DFT results

DFT-HSE06 predicts that ZnMgSe2 (010) (Pmn21, orthorhombic) (MgSe termination above MgSe, from the bulk band edges) has an electron affinity of 3.50 eV. r2SCAN+rVV10 gives CaSr7N3 (P3m1, trigonal) a net magnetic moment μ of 0.05 Bohr magnetons per atom. r2SCAN+rVV10 with HSE06 band edges gives a H interstitial (H_i) in BaAsSe3 (P21/c, monoclinic) a zero-phonon line for hole capture in charge state -1 of 1.26 eV, a reorganization energy for hole capture by the q = -1 defect of 0.61 eV, a PL band maximum ħω_max for radiative capture of a VBM hole in charge state -1 of 0.65 eV and a luminescence band width at room temperature for capture of a hole by the defect with charge -1 of 0.42 eV. DD-RSH-CAM predicts that N replacing O (N_O) in RhYLa2O6 (P21/c, monoclinic) (site multiplicity 4, Wyckoff letter e, coordinates 0.37 0.21 0.06) has an ε(+1/0) − Ev of 1.56 eV, an Ec − ε(+1/0) of 3.39 eV, an ε(0/-1) − Ev of 2.13 eV and an Ec − ε(0/-1) of 2.81 eV. DFT-HSE06 predicts that the (001) surface of GaAlP2 (P-4m2) (ending in half a plane of Ga over P, from the bulk band edges) has an IP of 5.57 eV. DFT-r2SCAN predicts that the (100) surface of Nd3Cu4Ge4 (Immm) (ending in Nd3Cu4Ge4 over Nd3Cu4Ge4) has a mean of the two principal surface stresses (tension positive) of 1.6 N/m. DFT-r2SCAN gives CrRu2Ge (110) (Fm-3m, cubic) (CrRu2Ge termination above CrRu2Ge, from the bulk band edges) an IP of 4.08 eV. r2SCAN with HSE06 band edges gives a native O interstitial (O_i) in AgLa3O6 (P2/m, monoclinic) an ε(-1/-2) − Ev of 1.93 eV and an Ec − ε(-1/-2) of 0.54 eV. DFT-r2SCAN predicts that the (10-10) surface of NdPtSn (P-62m) (ending in Nd over Pt) has a Nd surface-atom displacement along the outward normal, referenced to the slab center of -0.17 Å. DFT-HSE06 predicts that P on Se's site in PtSnSe (Pca21) has an ε(0/-1) − Ev of 0.00 eV and an Ec − ε(0/-1) of 0.64 eV. DFT-HSE06 gives InHgPSe (11-20) (R3m, rhombohedral) (InHgPSe termination above InHgPSe, from the bulk band edges) an electron affinity of 4.98 eV. DFT-HSE06 predicts that Pb on Bi's site in BiZn2VO6 (P-1) has an ε(+1/0) − Ev of 1.26 eV, an Ec − ε(+1/0) of 2.79 eV, an ε(0/-1) − Ev of 1.43 eV and an Ec − ε(0/-1) of 2.62 eV.